ReGa4 [Im-3m] was studied in GGA-PBEsol, where its electrical resistivity at 300 K equals 55 micro-ohm cm.